Simulation summary

crystal & symmetry & system & lab value & theory & remark & surface energy [J/m2] \\
\hline
intermetallic NiAgIn$_4$ & I422 & (100) slab, 13.6 Å thin film & - & GGA-PBE & - & 0.49 \\
MgGaN & P4/nmm & (100) surface, 4.8 Å film & - & GGA-PBEsol & - & 1.58 \\
AsNbPTa & Imm2 & (010) slab, 10.2 Å thin film & - & MACE-MPA-0 (machine-learned potential) & - & 2.13 \\
SnO2 & P3221 & (0001) surface, 8.3 Å film & - & GGA-PBEsol & - & 0.53 \\
HfZrO4 & Pmmn & (010) surface, 7.2 Å film & - & GGA-PBE & - & 0.92 \\
ordered PbS$_{0.5}$Se$_{0.5}$ & P4/mmm & (110) slab, 9.0 Å thin film & - & LDA & doubtful: it includes the strain energy of another functional's geometry & 0.43 \\
iridium cobalt cadmium silicide IrCoCdSi & P4mm & (110) slab, 8.0 Å thin film & - & PET-OMat-S (machine-learned potential) & - & 1.45 \\
cadmium telluride & - & (110) slab, 9.3 Å thin film & - & GGA-PBEsol & - & 0.27 \\
Ag2CuSn & P21/m & (100) surface, 4.9 Å film & - & GGA-PBE & doubtful: it includes the strain energy of another functional's geometry & 0.72 \\
intermetallic Mg$_2$ZnPd & Fm$\bar{3}$m & (110) slab, 4.6 Å thin film & - & rev-vdW-DF2 & doubtful: it includes the strain energy of another functional's geometry & 0.96 \\
gold monoselenide & C2/m & (010) slab, 5.6 Å thin film & - & GGA-PBEsol & - & 0.85 \\
PtAg3 & Pm-3m & (111) surface, 9.3 Å film & - & GGA-PBEsol & - & 1.19 \\
AlInPSb & P3m1 & (11$\bar{2}$0) slab, 4.3 Å thin film & - & GGA-PBE & - & 0.26 \\
CGeSi$_2$ & Cm & (010) slab, 6.9 Å thin film & - & GGA-PBE & - & 0.99 \\
AlCInO & P3m1 & (11$\bar{2}$0) slab, 5.1 Å thin film & - & GGA-PBE & doubtful: it includes the strain energy of another functional's geometry & 1.18 \\
intermetallic Sc$_2$Pt & Pnma & (001) slab, 8.3 Å thin film & - & PET-MAD-S 1.6 (machine-learned potential) & - & 1.42 \\
intermetallic PdAu$_2$ & I4/mmm & (001) slab, 6.0 Å thin film & - & SevenNet-0 (machine-learned potential) & - & 0.95 \\
platinum nickel silicide Pt$_5$NiSi$_3$ & Amm2 & (010) slab, 11.3 Å thin film & - & GGA-PBEsol & - & 1.71 \\
intermetallic TiMoPt$_2$Ni$_2$ & Cm & (010) slab, 5.5 Å thin film & - & LDA & doubtful: it includes the strain energy of another functional's geometry & 2.88 \\
ReSTe & F-43m & (001) surface, 10.2 Å film & - & SevenNet-0+D3(BJ) (machine-learned potential) & - & 0.65 \\
gamma-titanium aluminide & - & (110) slab, 16.0 Å thin film & - & EAM (force field) & - & 1.18 \\
rutile-type ruthenium dioxide & - & (100) slab, 4.5 Å thin film & - & MACE-MPA-0 (machine-learned potential) & - & 1.32 \\
silver & - & (110) slab, 7.1 Å thin film & Ag (Fm-3m): mean surface energy 1.12 J/m² (polycrystal) & revPBE & doubtful: it includes the strain energy of another functional's geometry & 0.68 \\
γ-CuTi & P4/nmm & (001) slab, 11.7 Å thin film & - & PET-OMAD-S (machine-learned potential) & - & 2.57 \\